Calculated properties

Q: What does r²SCAN+rVV10 give for the etch step (*Si)SiCl3 → *SiCl + SiCl2(g) (SiCl2 leaving; once the site has reacted with 2 HCl) on (110) surface of silicon with every outermost atom terminated by a single hydrogen atom (1.25 nm² supercell) (remark: other bonds change too; so low a frequency is only rough)?
A: The lower bound for the imaginary wavenumber at the transition state is 129 cm⁻¹.